First-principles data

DFT (r2SCAN) gives MgSn2O5 (space group Cmcm) (temperature: 300, carriers: electrons, doping: 19) an electron mobility μe at 300 K along the second-highest-mobility axis (AMSET) of 172 cm2/V·s, a POP share of the total electron scattering rate at 300 K (pure crystal) of 97 %, a polar optical phonon scattering rate of electrons in the pure crystal at 300 K of 32.9 per ps, an AMSET-calculated mobility at 300 K for an electron concentration of 10¹⁹ cm⁻³ of 117 cm2/V·s, a σ (AMSET, ne = 10¹⁹ cm⁻³, T = 300 K) of 188 S/cm and a maximum n-type power factor along the best axis at 300 K (AMSET) of 3.5 μW/(cm K²).